First-principles data

We ran GGA-PBEsol on CdZn4Te5 (R3m) and found that its mean electron effective mass is 0.08 m_e. We ran PBE+D3(BJ) on In4Se3S (R3m) and found that its mean electron effective mass is 0.07 m_e. When HfZrTi6O16 (P1) is calculated with LDA, the mean electron effective mass is 0.71 m_e. We ran PBE+D3 on an atomically thin sheet of BiSbSTe2 (R3m) (2-layer) and found that its mean electron effective mass is 0.09 m_e.